compound; symmetry; case; expt.; theory; remark; result
Hg3Cs2C22; Cmmm; -; -; DFT (r2SCAN); -; energy of formation -0.03 eV per atom
Zr2S; P4/nmm; -; -; r2SCAN+rVV10; -; "density 6.02 g/cm³; energy above competing phases 90 meV/atom; cohesive energy 6.21 eV/atom; states at Fermi level 0.47 per eV per atom"
OsVHf; Imma; -; -; DFT (r2SCAN); -; "shear modulus 83 GPa; Young's modulus 222 GPa"
B2 PdY; -; -; -; DFT (r2SCAN); -; net moment 0.00 μB per atom
YTlSe2; R-3m; -; -; HSE06+D3; -; volume 27.5 Å³ per atom
Cd2(OH)F3·H2O; P1; -; -; r2SCAN+rVV10; -; volume 10.9 Å³ per atom
TlHo3As4O16; P-4m2; -; -; r2SCAN+rVV10; -; energy of formation -2.32 eV per atom
CuIr2B(0001) slab; P63/mmc; slab: large; -; RPBE; -; "adsorption energy of H2O by RPBE -0.16 eV; adsorption energy of NH3 by RPBE -0.74 eV; adsorption energy of H2O less that of NH3 by RPBE 0.58 eV"
Pd15La4Na; P4/mmm; interstitial hydrogen; -; DFT (r2SCAN); -; "binding energy of one added H atom 0.62 eV; volume that one added H atom takes up 2.8 Å³; change of the cell's net moment with one H atom added -0.86 μB"
cubic perovskite SrTaO3; Pm-3m; -; -; DFT (r2SCAN); -; "shear modulus 88 GPa; Young's modulus 229 GPa"
PdMg2Te2(001) slab; I-42d; -; -; DFT (r2SCAN); -; surface energy 0.48 J/m²
K2LuHfO3N; Pnma; -; -; r2SCAN+rVV10; -; "density 6.98 g/cm³; energy above competing phases 19 meV/atom; cohesive energy 5.94 eV/atom"
tetragonal Cr2FeO4(110) slab; -; -; -; DFT (r2SCAN); -; surface energy 1.47 J/m²
ThNd2O4Te; P4/mmm; -; -; hybrid DFT (HSE06); without spin-orbit coupling; least vertical distance from the electrons' band to the next, near its edge, in HSE06, up to 5 eV 1.07 eV
V4Ba3O13; C2/c; -; -; hybrid DFT (HSE06); -; computed least direct gap 4.62 eV
Ti2HfKN4; P21/m; -; -; DFT (r2SCAN); -; energy of formation -1.56 eV per atom
KB4C2N3; Amm2; -; -; hybrid DFT (HSE06); -; computed least direct gap 2.65 eV
Pt7Lu6Na; R-3; -; -; MS2; -; net moment 0.00 μB per atom
TlYTe2; R-3m; -; -; r2SCAN+rVV10; -; volume 34.2 Å³ per atom
Ag3Pt3Ir3Ni; R-3m; -; -; DFT (r2SCAN); -; "shear modulus 79 GPa; Young's modulus 210 GPa"
Ca2SnS4; Pnma; -; density = 2.9256 g/cm³ (orthorhombic, calculated from X-ray cell); r2SCAN+rVV10; -; "density 2.94 g/cm³; energy above competing phases 22 meV/atom; cohesive energy 4.49 eV/atom"
IrNiMg; Imma; -; -; DFT (r2SCAN); -; volume 14.4 Å³ per atom
needle-like HfSrSe3; -; -; -; DFT (r2SCAN); -; "shear modulus 36 GPa; Young's modulus 91 GPa"
KTaSe2; P63/mmc; -; -; DD-r2SCANH with spin-orbit coupling; -; excess of the least direct gap over the band gap by DD-r2SCANH 0.08 eV